Computed values

At the r²SCAN level, InHf3 (space group Pm-3m) shows a real part of the dielectric function at 633 nm of -10 and an absorptive part ε2 of the complex permittivity for 633 nm light of 23. According to r²SCAN, MgScHfS4 (space group Imma) has a real part of the dielectric function at 633 nm of 4.0 and an absorptive part ε2 of the complex permittivity for 633 nm light of 0.38. According to r²SCAN, In2Zn2Sr3 (space group C2/m) has a real part of the dielectric function at 633 nm of -8.9 and an absorptive part ε2 of the complex permittivity for 633 nm light of 11. At the r2SCAN+rVV10 level, Nb2PtS6 (space group C2/m) shows a real part of the dielectric function at 633 nm of 12 and an absorptive part ε2 of the complex permittivity for 633 nm light of 5.3. At the r²SCAN level, Sr2Zn6Sn3 (space group P-62m) shows a real part of the dielectric function at 633 nm of 14 and an absorptive part ε2 of the complex permittivity for 633 nm light of 22. According to r²SCAN, Sc2TiAl (space group P4/mmm) has a real part of the dielectric function at 633 nm of -5.4 and an absorptive part ε2 of the complex permittivity for 633 nm light of 18. At the r2SCAN+rVV10 level, La6NTe5 (space group C2/m) shows a real part of the dielectric function at 633 nm of 3.3 and an absorptive part ε2 of the complex permittivity for 633 nm light of 2.7. According to r²SCAN, Ti6OS2 (space group C2/m) has a real part of the dielectric function at 633 nm of -1.1 and an absorptive part ε2 of the complex permittivity for 633 nm light of 23. According to r²SCAN, SnAl2Pt9 (space group P4/mmm) has a real part of the dielectric function at 633 nm of 6.5 and an absorptive part ε2 of the complex permittivity for 633 nm light of 45. At the r²SCAN level, LiYGa4 (space group P-6m2) shows a real part of the dielectric function at 633 nm of 4.2 and an absorptive part ε2 of the complex permittivity for 633 nm light of 37. At the r²SCAN level, PdV6As (space group Pm-3) shows a real part of the dielectric function at 633 nm of -12 and an absorptive part ε2 of the complex permittivity for 633 nm light of 33. According to r²SCAN, Zr5NiSb3 (space group P63/mcm) has a real part of the dielectric function at 633 nm of 2.8 and an absorptive part ε2 of the complex permittivity for 633 nm light of 19.